Calculations on BaCd(SeO$_4$)$_2$ [R$\bar{3}$] with DFT-r2SCAN yield a shortest Se–O distance of 1.65 Å, a shortest Cd–O distance of 2.30 Å and a shortest Ba–O distance of 3.00 Å.

Calculations on MnFeCl$_4$ [C2/m] with r2SCAN+U+rVV10 yield a shortest Fe–Cl distance of 2.49 Å and a shortest Mn–Cl distance of 2.53 Å.

Calculations on TaNbMo$_2$ [Fm$\bar{3}$m] with DFT-r2SCAN yield a shortest Nb–Mo distance of 2.79 Å and a shortest Ta–Mo distance of 2.79 Å.

Calculations on Mn$_5$Ga$_2$Al [I4/mmm] with DFT-r2SCAN yield a shortest Mn–Ga distance of 2.65 Å, a shortest Mn–Al distance of 2.69 Å and a shortest Mn–Mn bond length of 2.69 Å.

With DFT-r2SCAN, we obtain for Cu$_2$Au$_6$Zn [C2/m] a shortest Au–Zn distance of 2.63 Å and a shortest Cu–Au distance of 2.71 Å.

Calculations on Sr2AlOsO6 [Fm-3m] with DFT-r2SCAN yield a shortest Al–O distance of 1.90 Å, a shortest Os–O distance of 1.96 Å and a shortest Sr–O distance of 2.73 Å.

With DFT-r2SCAN, we obtain for MoRu$_6$Al$_5$ [Cmmm] a shortest Ru–Al distance of 2.58 Å and a shortest Mo–Ru distance of 2.60 Å.

Calculations on Ba$_6$Pt$_2$AuBr$_3$ [C2/m] with r2SCAN+rVV10 yield a shortest Ba–Pt distance of 3.11 Å, a shortest Ba–Au distance of 3.23 Å and a shortest Ba–Br distance of 3.42 Å.

With DFT-r2SCAN, we obtain for ω-Zr [P6/mmm] a shortest Zr–Zr bond length of 2.91 Å.

With r2SCAN+U+rVV10, we obtain for K$_2$LiCu$_2$Cl$_6$ [C2/m] a shortest Cu–Cl distance of 2.18 Å, a shortest Li–Cl distance of 2.52 Å and a shortest K–Cl distance of 3.11 Å.

With DFT-r2SCAN, we obtain for Ba$_2$CaWN$_4$ [Pbca] a shortest W–N distance of 1.87 Å, a shortest Ca–N distance of 2.41 Å and a shortest Ba–N distance of 2.68 Å.

With DFT-r2SCAN, we obtain for MnP3 [Pnma] a shortest P–P bond length of 2.22 Å and a shortest Mn–P distance of 2.24 Å.

Calculations on Na$_2$Sn(C$_2$O$_4$)$_2$ [C2/c] with DFT-r2SCAN yield a shortest C–O distance of 1.24 Å, a shortest Sn–O distance of 2.24 Å and a shortest Na–O distance of 2.35 Å.

Calculations on Rb$_4$BaMn$_3$F$_{12}$ [Im$\bar{3}$m] with r2SCAN+U yield a shortest Mn–F distance of 2.00 Å, a shortest Ba–F distance of 2.44 Å and a shortest Rb–F distance of 3.14 Å.

Calculations on Sr4Ge2Bi5 [P2/m] with r2SCAN+rVV10 yield a shortest Ge–Ge bond length of 2.51 Å, a shortest Ge–Bi distance of 2.93 Å, a shortest Bi–Bi bond length of 3.22 Å and a shortest Sr–Ge distance of 3.37 Å.

Calculations on Sr$_4$Zn$_3$Al [Pmm2] with DFT-r2SCAN yield a shortest Zn–Al distance of 2.54 Å, a shortest Zn–Zn bond length of 2.54 Å, a shortest Sr–Zn distance of 3.28 Å and a shortest Sr–Al distance of 3.31 Å.

With DFT-r2SCAN, we obtain for Ni$_5$GaB [P4/mmm] a shortest Ni–B distance of 2.09 Å and a shortest Ni–Ga distance of 2.45 Å.

With r2SCAN+U, we obtain for Cs$_2$NiU$_3$O$_{12}$ [R$\bar{3}$m] a shortest Ni–O distance of 1.86 Å, a shortest U–O distance of 1.98 Å and a shortest Cs–O distance of 3.25 Å.

Calculations on K$_2$Sb$_2$(SO$_4$)F$_6$ [P2$_1$/c] with DFT-r2SCAN yield a shortest S–O distance of 1.48 Å, a shortest Sb–F distance of 1.94 Å and a shortest K–F distance of 2.68 Å.

Calculations on Li$_3$Cd$_2$RhO$_6$ [C2/m] with DFT-r2SCAN yield a shortest Rh–O distance of 1.97 Å, a shortest Li–O distance of 1.99 Å and a shortest Cd–O distance of 2.30 Å.

Calculations on Pb$_2$HgO$_2$(SO$_4$) [C2] with DFT-r2SCAN yield a shortest S–O distance of 1.48 Å, a shortest Hg–O distance of 2.01 Å and a shortest Pb–O distance of 2.29 Å.

With DFT-r2SCAN, we obtain for Sr4MnN4 [Pnma] a shortest Mn–N distance of 1.67 Å and a shortest Sr–N distance of 2.42 Å.

With r2SCAN+U, we obtain for ZnCoGeO$_4$ [P4$_1$22] a shortest Ge–O distance of 1.87 Å, a shortest Zn–O distance of 1.97 Å and a shortest Co–O distance of 2.06 Å.

Calculations on MgMoPd6 [P4/mmm] with DFT-r2SCAN yield a shortest Mo–Pd distance of 2.72 Å, a shortest Pd–Pd bond length of 2.72 Å and a shortest Mg–Pd distance of 2.76 Å.